| crystal | space group | method | sizes of spin moments (with spin-orbit coupling, U) [μB] | net spin moment (with spin-orbit coupling) [μB per formula unit] |
|---|---|---|---|---|
| K2UW3O12 | R-3m | r2SCAN+U | 1.03 | 1.86 |